Calculated properties

BeSe2 [Pa-3] by r2SCAN+D3(BJ)-ATM (remark: without LO-TO splitting) => top optical phonon 321 cm⁻¹
tetragonal CuBO2 [I-42d, No. 122] by DFT-PBEsol (remark: without LO-TO splitting) => top optical phonon 916 cm⁻¹